{"formula": "In2GaAs3", "sg": "P3m1", "case": "+4.5% biaxial strain in the (0001) plane", "xc": "r2SCAN+D4", "volume per atom [Å³ per atom]": 28}